GFN1-xTB (tight binding) run on Ge10Sn3SiC2 (Cm) (remark: doubtful: it includes the strain energy of another functional's geometry) finished: mixing energy relative to Ge5Si2C and Ge5Sn2C in the Cmm2 structure = -9.576 meV per atom